Calculated properties

Calculations on the neutral H interstitial in La2TiIr4Ge3 (P-4m2) (30-atom supercell) with DFT (r2SCAN) yield a displacement d_max of the most displaced host atom of 0.113 Å.
With MACE-MPA-0+D3(BJ) (machine-learned potential), we obtain for a neutral Zn vacancy in Cd3ZnS2Te2 (Pm) (32 atoms per supercell, pure elements as reference) a formation energy of 1.96 eV.
With PBEsol+DMFT, we obtain for TaNbGe (Pnma) a largest lasting magnetic moment of any d shell in the paramagnetic regime of 0.072 Bohr magnetons, a largest instantaneous d-shell magnetic moment of 1.715 Bohr magnetons and a quasiparticle mass enhancement factor m*/mb of 1.063.
Calculations on a neutral Co vacancy (site 2 of 4) in Zr3Co8Ni (Cm) (36 atoms per supercell, pure elements as reference) with MACE-MPA-0 (machine-learned potential) yield a formation energy of 1.91 eV.